Computed values

[harmonic transition-state theory on optB88-vdW//rev-vdW-DF2] bond scission step RhF4* → RhF3* + F* on the Al/Rh-terminated (110) facet of RhAl at an initial coverage of 7.9 C* per nm², simulation cell of 1.01 nm² in the surface plane (remark: the same calculation in rev-vdW-DF2 missed its lab check on clean surfaces' barriers; the surface itself rearranges; the layer rearranges into a lower form than its reference; the layer has a lower arrangement that the search missed; counts from the reactant's rearranged layer; may include a further rebuilding of the surface; the layer is metastable; no saddle was found on the path; further bonds break past the saddle): log₁₀ of the forward rate constant kf (s⁻¹) at 200 °C = 13.0, log₁₀ of the forward rate constant kf (s⁻¹) at 300 °C = 13.1, log₁₀ of the forward rate constant kf (s⁻¹) at 400 °C = 13.1
[harmonic transition-state theory on optB88-vdW//rev-vdW-DF2] the reaction Co(tmeda)Cl2* → CoCl2* + tmeda* on Si-terminated CoSi2(111) precovered with 5.4 CH3 per nm², 1.49 nm² cell, tmeda: tetramethylethylenediamine (remark: the same calculation in rev-vdW-DF2 missed its lab check on clean surfaces' barriers; the surface itself rearranges; DFT didn't follow the whole path; may be too fast, as any rise to the separated fragments isn't counted): log₁₀ of the forward rate constant kf (s⁻¹) at 200 °C = 1.4, log₁₀ of the forward rate constant kf (s⁻¹) at 300 °C = 3.3, log₁₀ of the forward rate constant kf (s⁻¹) at 400 °C = 4.7
[harmonic transition-state theory on r2SCAN+rVV10//rev-vdW-DF2] reaction Ru(Me-amd)2(CO)2* → Ru(Me-amd)(CO)2* + Me-amd* on Al-terminated RuAl(100) precovered with 1.9 Me-amd per nm², 1.61 nm² cell, Me-amd: N,N'-dimethylacetamidinate (remark: the same calculation in rev-vdW-DF2 missed its lab check on clean surfaces' barriers; DFT didn't follow the whole path; may be too fast, as any rise to the separated fragments isn't counted): log₁₀ of the forward rate constant kf (s⁻¹) at 200 °C = 5.4, log₁₀ of the forward rate constant kf (s⁻¹) at 300 °C = 6.7, log₁₀ of the forward rate constant kf (s⁻¹) at 400 °C = 7.6
[harmonic transition-state theory on RPBE//rev-vdW-DF2] SiH3Cl(ads) → SiH2Cl(ads) + H(ads) on Ni-terminated δ-Ni2Si(100) (axes b < a < c), Si-precovered at 13.4 nm⁻², simulation cell of 1.05 nm² in the surface plane (remark: the surface itself rearranges; the reactant is unbound in this method, so this means little): log₁₀ of the forward rate constant kf (s⁻¹) at 200 °C = 5.4, log₁₀ of the forward rate constant kf (s⁻¹) at 300 °C = 6.5, log₁₀ of the forward rate constant kf (s⁻¹) at 400 °C = 7.2
[harmonic transition-state theory on rev-vdW-DF2] reaction Ir(hfac)(CO)2* → Ir(hfac)(CO)* + CO* on Ir(111) precovered with 15.5 Zn per nm², 1.61 nm² cell, hfac: hexafluoroacetylacetonate (remark: this method missed its lab check on clean surfaces' barriers; may be too fast, as any rise to the separated fragments isn't counted): log₁₀ of the forward rate constant kf (s⁻¹) at 200 °C = -0.5, log₁₀ of the forward rate constant kf (s⁻¹) at 300 °C = 1.9, log₁₀ of the forward rate constant kf (s⁻¹) at 400 °C = 3.5, log10 of the fraction of gas-phase collisions with the surface that lead to reaction at 300 °C = -7.0
[harmonic transition-state theory on RPBE//rev-vdW-DF2] *AlBr2 → *AlBr + *Br over Mo(110) (remark: no saddle, as the path falls straight to the products): log₁₀ of the forward rate constant kf (s⁻¹) at 200 °C = 13.0, log₁₀ of the forward rate constant kf (s⁻¹) at 300 °C = 12.8, log₁₀ of the forward rate constant kf (s⁻¹) at 400 °C = 12.7, log₁₀(k_−1/s⁻¹), reverse step, per site with θ = 1 for each reacting adsorbate, T = 300 °C = 5.7
[harmonic transition-state theory on RPBE//rev-vdW-DF2] reaction HfCp(NH)Cl2* → HfCp(NH)Cl* + Cl* on Hf/N-terminated HfN(100): log₁₀ of the forward rate constant kf (s⁻¹) at 200 °C = 11.6, log₁₀ of the forward rate constant kf (s⁻¹) at 300 °C = 11.8, log₁₀ of the forward rate constant kf (s⁻¹) at 400 °C = 11.9, log₁₀(k_−1/s⁻¹), reverse step, per site with θ = 1 for each reacting adsorbate, T = 300 °C = 6.8
[harmonic transition-state theory on RPBE//rev-vdW-DF2] the reaction CH3CHCH3* → CH3CHCH2* + H* on Al/Cu-terminated θ-CuAl2(101): log₁₀ of the forward rate constant kf (s⁻¹) at 200 °C = -1.3, log₁₀ of the forward rate constant kf (s⁻¹) at 300 °C = 1.2, log₁₀ of the forward rate constant kf (s⁻¹) at 400 °C = 3.0, log₁₀(k_−1/s⁻¹), reverse step, per site with θ = 1 for each reacting adsorbate, T = 300 °C = 7.9
[harmonic transition-state theory on RPBE//rev-vdW-DF2] the reaction SiH3F* → SiH2F* + H* on Si-terminated ZrSi2(021) (axes c < a < b) (remark: the barrier may be too low, as DFT didn't follow the whole path): log₁₀ of the forward rate constant kf (s⁻¹) at 200 °C = 10.1, log₁₀ of the forward rate constant kf (s⁻¹) at 300 °C = 10.5, log₁₀ of the forward rate constant kf (s⁻¹) at 400 °C = 10.8, log₁₀(k_−1/s⁻¹), reverse step, per site with θ = 1 for each reacting adsorbate, T = 300 °C = 2.1, log10 of the fraction of gas-phase collisions with the surface that lead to reaction at 300 °C = -5.5
[harmonic transition-state theory on RPBE//rev-vdW-DF2] the reaction Mo((CH3)3CN)2(N(CH3)2)2* → Mo((CH3)3CN)2(CH3NCH2)(N(CH3)2)* + H* on Si-terminated Mo5Si3(110) (remark: the reactant is unbound in this method, so this means little): log₁₀ of the forward rate constant kf (s⁻¹) at 200 °C = -12.4, log₁₀ of the forward rate constant kf (s⁻¹) at 300 °C = -8.4, log₁₀ of the forward rate constant kf (s⁻¹) at 400 °C = -5.5
[harmonic transition-state theory on rev-vdW-DF2] loss of one H atom from adsorbed CH3CHNCH3 to the surface, forming CH3CNCH3* and H*, on Al-terminated NiAl(100) (remark: this method missed its lab check on barriers): log₁₀ of the forward rate constant kf (s⁻¹) at 200 °C = 9.2, log₁₀ of the forward rate constant kf (s⁻¹) at 300 °C = 9.9, log₁₀ of the forward rate constant kf (s⁻¹) at 400 °C = 10.5, log₁₀(k_−1/s⁻¹), reverse step, per site with θ = 1 for each reacting adsorbate, T = 300 °C = 7.2, log10 of the fraction of gas-phase collisions with the surface that lead to reaction at 300 °C = 0.0
[harmonic transition-state theory on rev-vdW-DF2] reaction Rh(hfac)(CO)2* → Rh(CO)2* + hfac* on Rh(111) precovered with 0.6 hfac per nm², 1.57 nm² cell, hfac: hexafluoroacetylacetonate (remark: this method missed its lab check on clean surfaces' barriers; the saddle is mainly another motion than the bond's breaking; may be too fast, as any rise to the separated fragments isn't counted): log₁₀ of the forward rate constant kf (s⁻¹) at 200 °C = 4.5, log₁₀ of the forward rate constant kf (s⁻¹) at 300 °C = 6.0, log₁₀ of the forward rate constant kf (s⁻¹) at 400 °C = 7.1, base-10 logarithm of the reaction probability per incident gas molecule at 300 °C, if not blocked by the layer = 0.0
[harmonic transition-state theory on optB88-vdW//rev-vdW-DF2] the reaction Mo(C6H6)* → Mo(cyclo[CCHCHCHCHCH])* + H* on Mo/Si-terminated tetragonal MoSi2(110) (remark: the same calculation in rev-vdW-DF2 missed its lab check on barriers): log₁₀ of the forward rate constant kf (s⁻¹) at 200 °C = 1.7, log₁₀ of the forward rate constant kf (s⁻¹) at 300 °C = 3.6, log₁₀ of the forward rate constant kf (s⁻¹) at 400 °C = 4.9, log₁₀(k_−1/s⁻¹), reverse step, per site with θ = 1 for each reacting adsorbate, T = 300 °C = 7.3
[harmonic transition-state theory on rev-vdW-DF2] dissociation of adsorbed Si2H6 to adsorbed SiH3SiH2 and H on Ru(0001) with 2.5 preadsorbed acetylacetonate ligands per nm², 1.59 nm² cell, acac: acetylacetonate (remark: this method missed its lab check on clean surfaces' barriers; an adsorbate has partly split; an adsorbed state may be short-lived; it may split as it lands): log₁₀ of the forward rate constant kf (s⁻¹) at 200 °C = 12.7, log₁₀ of the forward rate constant kf (s⁻¹) at 300 °C = 12.8, log₁₀ of the forward rate constant kf (s⁻¹) at 400 °C = 12.9
[harmonic transition-state theory on r2SCAN+rVV10//rev-vdW-DF2] reaction SiH4* + Cl* → SiH3* + HCl* on Si/Ti-terminated C54-TiSi2(131) (axes a < b < c) (remark: the same calculation in rev-vdW-DF2 missed its lab check on barriers; the path's real top is probably higher; probably too high; only an estimate, as no saddle converged; a reactant or product has no intact minimum): log10 of the forward rate constant in s⁻¹ at 200 °C, per site at unit coverages = -6.1, log10 of the forward rate constant in s⁻¹ at 300 °C, per site at unit coverages = -2.5, log10 of the forward rate constant in s⁻¹ at 400 °C, per site at unit coverages = 0.1
[harmonic transition-state theory on optB88-vdW//rev-vdW-DF2] reaction Mo((CH3)3CN)2(N(CH3)2)2* → Mo((CH3)3CN)2(CH3NCH2)(N(CH3)2)* + H* on Si-terminated Mo3Si(110) (remark: the same calculation in rev-vdW-DF2 missed its lab check on barriers): log₁₀ of the forward rate constant kf (s⁻¹) at 200 °C = 3.5, log₁₀ of the forward rate constant kf (s⁻¹) at 300 °C = 5.2, log₁₀ of the forward rate constant kf (s⁻¹) at 400 °C = 6.4